First-principles data

With HISS, we obtain for an O vacancy near the interface of amorphous SiO2 on amorphous InGaZnO4 (1.6 Å into the amorphous SiO2 from interface 1) (remark: one site in one model; one charge is only metastable; the same calculation in HSE06 missed its lab check) a Fermi level above the amorphous InGaZnO₄ VBM at which charge states +2 and 0 have equal formation energy of 3.79 eV.
With transition-state theory on HSE06-D3(BJ)//r2SCAN+rVV10, we obtain for the reaction [C5HF6O2]* + Mo(CO)6 → [C5HF6O2]Mo(CO)5* + CO at a full inhibitor layer of hexafluoroacetylacetone (enol) (bound by Hhfac + NH2* → C5HO2F6* + NH3; 1.7 per nm²) on a-Si₃N₄ with 4.3 NH₂/nm² and 4.3 NH/nm² (surface cell area 1.16 nm², p = 10 Pa) (remark: not checked against measurements; its edge-sharing tetrahedra may be unusually reactive; one patch of a glass that a learned potential made; the slab has a lower form; with estimated vibrations) an activation energy of the reaction from the adsorbed state, from the local Arrhenius slope at 250 °C of 1.73 eV, a log10[k(250 °C)/s⁻¹] for the adsorbed precursor state reacting of -4.4, a log10 of the reverse rate constant in s⁻¹ at 250 °C of 7.3 and a log10 of the reaction probability at 250 °C of -18.0.
Calculations on gaseous AlH(SiMe3) (name: hydrido(trimethylsilyl)aluminium) with binary-encounter-Bethe (BEB) theory on Hartree-Fock orbitals with an ωB97M-V threshold (remark: not checked against measurements) yield a maximum total electron-impact ionization cross section of 16.5 Å² and a position of the maximum in the electron ionisation cross-section of 62 eV.
Calculations on the gas-phase dissociation of the weakly bound complex HOBr⁻ into OH and Br⁻ with ωB97M-V//ωB97X-D3(BJ) (remark: not checked against measurements) yield an energy of dissociation at 0 K of 0.66 eV.
With r2SCAN-D4//ωB97X-D3(BJ), we obtain for the gas-phase electron-impact dissociative ionization RhClBr₂ + e⁻ → Cl⁺ + RhBr₂ + 2e⁻ (remark: not checked against measurements; a ground state's spin is unsure) a thermodynamic threshold (T = 0 K) of 15.45 eV.
With DFT (r2SCAN), we obtain for an O atom (bonded to 2 In and 1 Ga; 2.25 Å from the defect) at an O vacancy (charge 0; the missing O was bonded to 2 In, 1 Ga and 1 Zn; nearest metals Ga at 1.6 Å, In at 1.7 Å, Zn at 2.1 Å, In at 2.5 Å and In at 3.5 Å) in amorphous In-Ga-Zn-O (In:Ga:Zn = 2:3:1) (remark: such values missed their lab check; a learned potential made the glass) a C_Q(¹⁷O) of 5.26 MHz and an asymmetry parameter η of the electric field gradient tensor of 0.47.
Calculations on 2H-MoSe₂ (P63/mmc) with 6.25% of the Se atoms replaced by Cl (2.0×10²¹ cm⁻³) (non-SOC calculation, bulk layered phase, ordered array of charge-neutral dopants, undoped lattice constants from r2SCAN+rVV10) with LAK on r2SCAN+rVV10 geometries (remark: not checked against measurements; its carriers are neither clearly free nor bound) yield a calculated average energy above Ev of the dopant-induced gap band in the majority-spin channel of 0.84 eV, a calculated bottom of the majority-spin impurity band in the band gap, measured from the valence band maximum of 0.49 eV, a calculated in-gap IB maximum, E_max − Ev (majority spin) of 1.26 eV, an occupation of the spin-up (majority) impurity band in the bandgap of 84 %, a dopant (Cl) contribution to the spin-majority defect band in the gap of 6 % and a weight of the majority-spin in-gap impurity band on the neighbors of Cl of 81 %.
Calculations on one Al atom on free-standing graphene with a single C vacancy, at 4% biaxial tension with r2SCAN+rVV10 (remark: not checked against measurements; leaving the opening costs more) yield a permeation barrier across the sheet, referenced to the landing site of 0.04 eV.
Calculations on gaseous SiCl3(NSi2H6) (name: trichloro(disilylamino)silane) with ωB97M-V//ωB97X-D3(BJ) yield a cation relaxation energy (E_relaxed − E_neutral geometry) of -0.62 eV.
Calculations on the aqueous cleavage of the Si-N bond of Si(OSi(OH)3)(OH)2-NHSiH3 (a cluster model of nitride with silica on it) by HF (plus 3 explicit H2O, etchant conc. 1 M, proceeding associatively) with ωB97M-V/SMD//B3LYP-D4 (remark: this method missed its lab check; ωB97M-V's Si-N barriers are far below those from measured etch rates) yield a ΔG‡ at 25 °C (maximum rise in G from the reactants or any prior minimum) of 36.2 kJ mol⁻¹, a common logarithm of the transition-state theory (TST) rate per bond per second in 1 molar etchant at 25 °C of 6.5 and a base-10 logarithm of the second-order rate constant per bond in L/(mol·s) from the Eyring equation at 25 °C and infinite dilution of 6.5.
Calculations on an O atom (neighbours Zn at 1.89 Å (which has 4 O), Ga at 1.93 Å (3 O), Zn at 2.10 Å (4 O), Zn at 2.11 Å (5 O); 3.66 Å from the defect) at an O vacancy holding one H (charge 0; as H on metal; the missing O was bonded to 2 Ga and 1 Zn; nearest metals Ga at 1.8 Å, Zn at 2.0 Å, Ga at 2.4 Å, Zn at 2.5 Å and Zn at 3.1 Å) in amorphous In-Ga-Zn-O (In:Ga:Zn = 1:3:6) with LAK on r2SCAN geometries (remark: a learned potential made the glass; it may ionize in a larger cell; this form is never the stable one in HSE06) yield a s-projected atomic spin population (PAW sphere) of 0.006 electrons and an atomic p spin population (PAW sphere) of 0.064 electrons.
With DFT (r2SCAN), we obtain for monoclinic ZrO₂, space group P21/c (epitaxially strained to the (101) plane of the polar phase at -2% biaxial strain, in its own lowest-energy orientation) (remark: not checked against measurements; the monoclinic phase is strongly distorted) a tr(ε^S)/3 (static, relative) of 29.3, a static permittivity normal to the film (at fixed strain, with its long axis at about 45° to the film's normal, its twofold axis in the film's plane and the normal within its acute angle) of 24.5, a one third of the trace of the optical dielectric tensor of 4.84, a lowest principal low-frequency permittivity at constant strain, electronic plus ionic of 17.5, an intermediate principal component of the static permittivity tensor (clamped) of 25.5 and a highest principal static relative permittivity at constant strain of 44.8.
Calculations on gaseous InH2Me (name: dihydrido(methyl)indium) with binary-encounter-Bethe (BEB) theory on Hartree-Fock orbitals with an ωB97M-V threshold (remark: not checked against measurements) yield a total electron-impact ionization cross section at 70 eV of 8.03 Å², a total electron-impact ionization cross section at 100 eV of 7.78 Å², a total electron-impact ionization cross section at 200 eV of 6.24 Å², a total electron-impact ionization cross section at 500 eV of 3.77 Å² and a total electron-impact ionization cross section at 1000 eV of 2.33 Å².
Calculations on beta-Pd₃Nb (r²SCAN geometry, c < a < b setting) with HSE06 + Boltzmann transport with a constant relaxation time (remark: the same calculation in r2SCAN missed its lab check on Hall coefficients for a constant mean free path; a component's sign depends on the scattering that is assumed; so anisotropic that a polycrystal's value can lie far from the mean) yield an ordinary Hall effect (OHE) coefficient in a weak a-axis magnetic field at 295 K (negative for electrons) of 8.04 ×10⁻¹⁰ m³/C, a 295 K ordinary Hall coeff. (low field, B along b, − for electrons, + for holes) of 2.41 ×10⁻¹⁰ m³/C, an ordinary weak-field Hall coefficient at 295 K with the field along the c axis (negative for electron-like carriers) of 6.11 ×10⁻¹⁰ m³/C and an ordinary ⟨RH⟩ (295 K, B → 0, orientation average) of 5.52 ×10⁻¹⁰ m³/C.
With PBEsol + non-self-consistent spin-orbit coupling on rescaled r2SCAN geometries, we obtain for a freestanding 0.8-nm-thick (0001)-oriented thin film of MoP in No. 187 (5 atomic layers thick, P-terminated top and bottom, current in the [112̄0] direction at 300 K) (remark: not checked against measurements) a conductance per unit width in the ballistic limit (Fermi energy shifted by -0.2 eV) of 10.4 G₀/nm, a conductance per unit width in the ballistic limit (Fermi energy shifted by -0.1 eV) of 10.1 G₀/nm, a conductance per unit width in the ballistic limit (Fermi energy shifted by +0.1 eV) of 5.72 G₀/nm and a conductance per unit width in the ballistic limit (Fermi energy shifted by +0.2 eV) of 3.71 G₀/nm.
Calculations on gaseous Co(SiH3)⁻ (quartet, anion of: (silyl)cobalt) with B2GP-PLYP-D3(BJ)//ωB97X-D3(BJ) (remark: the doublet is spin-contaminated, so the true gap may differ much; a ground state's spin is unsure; an electronic state is unsure) yield an Eel(doublet) − Eel(quartet) of -0.55 eV.